Calculated properties

Crystal; Space group; Theory; Energy of formation [eV/atom]
La2WN4; Fddd; PET-MAD-S 1.6+D3(BJ) (machine-learned potential); -1.48